Calculated properties

Q: What does PBEsol+SOC give for BaMn2PbGe (Cmcm, no. 63) (remark: not the ground state)?
A: The calculated energy gap is 0.0 eV.

Task: estimate the HSE03 result for Sc3NiCu2 (P4/mmm, no. 123).
Answer: average DOS within approximately ±0.2 eV of the Fermi level 0.643 states/eV per atom

Q: What does HSE12s give for Sr2RuAlO6 (Fm-3m) (+1.5% biaxial strain in the (001) plane) (remark: not the ground state)?
A: The lowest q = 0 optical phonon frequency ν_opt (minus sign if imaginary) is 30.09 1/cm.

Q: What does r²SCAN give for ordered BaSe0.75Te0.25 (I4/mmm, no. 139) (+1% uniaxial strain along [110])?
A: The energy difference ΔE with respect to the unstrained lattice is 0.538 meV per atom and the uniaxial normal stress (compression negative) is 0.447 GPa.